| compound | space group | functional | bulk modulus [GPa] |
|---|---|---|---|
| CaLaNi2Al4 | Amm2 | r²SCAN | 73 |
| Hf4Ir7Si6 | Im-3m | r²SCAN | 236 |
| InP4N7 | Pmn2_1 | r²SCAN | 118 |
| CaHf(SO4)3 | R3c | r²SCAN | 74 |
| SrCa2CuF8 | P-1 | r²SCAN | 60 |
| ZrTiFe2Ir2Al2 | P-4m2 | r²SCAN | 217 |
| SrPb3 | Pm-3m | r²SCAN | 40 |
| Y2Te2S | Ibam | r2SCAN+rVV10 | 60 |
| TiRhPtCu | Pmmm | r²SCAN | 225 |
| LaMgPd2Zn | I-4m2 | r²SCAN | 85 |
| Sr3Rh4Sn13 | Pm-3n | r²SCAN | 76 |
| Pd5Au | Cmmm | r²SCAN | 177 |
| LaRhCuGa2 | P4/nmm | r²SCAN | 103 |
| Mg4In3Ga2 | C2/m | r²SCAN | 50 |
| HfMnAl | Imma | r²SCAN | 108 |
| Sc6ZnP2Se3 | C2/m | r²SCAN | 87 |
| BaAg2ZrS4 | I222 | r2SCAN+rVV10 | 42 |
| MnGaO3 | Cmcm | r2SCAN+U | 185 |
| C24H24I2S2Si2 | P-1 | r2SCAN+rVV10 | 11 |
| silver lead pyrophosphate (Ag2PbP2O7) | P-1 | r²SCAN | 36 |
| Y6SnSe3S2 | C2/m | r²SCAN | 78 |
| Bi6O8S | R-3 | r²SCAN | 18 |
| CoAlO3 | R-3 | r2SCAN+U | 263 |
| NaCu(IO3)3 | P-1 | r²SCAN | 30 |
| HfCoNiZn | F-43m | r²SCAN | 161 |
| Mg2NiZn3 | R-3m | r²SCAN | 93 |
| La6O5N | C2/m | r²SCAN | 133 |
| Pd7Au2 | P-31m | r²SCAN | 177 |
| MnGeON | P4/nmm | r2SCAN+rVV10 | 56 |
| Fe(CO3)2 | P-3 | r2SCAN+U+rVV10 | 42 |
| V3B2 | P4/mbm | r²SCAN | 270 |
| Zr2NiRu | P4/mmm | r²SCAN | 162 |